Sc3Ir7B2 [Cmmm], 193Ir Mössbauer spectrum | DFT (r2SCAN) | average isomer shift relative to Ir metal 0.06 mm/s
double perovskite La2CuIrO6 [P-1], 193Ir Mössbauer spectrum | DFT (r2SCAN) | average isomer shift relative to Ir metal -0.93 mm/s
Mg2NiIr3Sn4 [P-4m2], 193Ir Mössbauer spectrum | DFT (r2SCAN) | average isomer shift relative to Ir metal -0.02 mm/s
Hf5Ir6Zn [Immm], 193Ir Mössbauer spectrum | DFT (r2SCAN) | average isomer shift relative to Ir metal 0.89 mm/s
Ti2MnIr2AuAl2 [P-4m2], 193Ir Mössbauer spectrum | DFT (r2SCAN) | average isomer shift relative to Ir metal 0.86 mm/s
TiIr2 [C2/m], 193Ir Mössbauer spectrum | DFT (r2SCAN) | average isomer shift relative to Ir metal 0.81 mm/s
SrLaIr2Ge4 [Amm2], 193Ir Mössbauer spectrum | DFT (r2SCAN) | average isomer shift relative to Ir metal 0.53 mm/s
LaY2Mg3Ir3 [Amm2], 193Ir Mössbauer spectrum | DFT (r2SCAN) | average isomer shift relative to Ir metal 2.11 mm/s
YHf3Ir2 [Pmc2_1], 193Ir Mössbauer spectrum | DFT (r2SCAN) | average isomer shift relative to Ir metal 2.36 mm/s
Hf2MnCoIr2Al2 [P-4m2], 193Ir Mössbauer spectrum | DFT (r2SCAN) | average isomer shift relative to Ir metal 1.03 mm/s
CaIr2ZnSi [P4/nmm], 193Ir Mössbauer spectrum | DFT (r2SCAN) | average isomer shift relative to Ir metal 0.71 mm/s
Y2Ir4CuGe3 [P-4m2], 193Ir Mössbauer spectrum | DFT (r2SCAN) | average isomer shift relative to Ir metal 0.24 mm/s